We ran r²SCAN+rVV10 on monoclinic PdSe2O5 (C2/c) and found that its B0 is 29 GPa. We ran HSE06+SOC on the Zn0.5625Mg0.4375S0.5Se0.5/Ge interface (substrate: GaAs(110)) and found that its valence band lineup (Zn0.5625Mg0.4375S0.5Se0.5 measured from Ge) is -2.23 eV, its calculated Eg(Zn0.5625Mg0.4375S0.5Se0.5) is 3.12 eV and its calculated Eg(Ge) is 0.711 eV.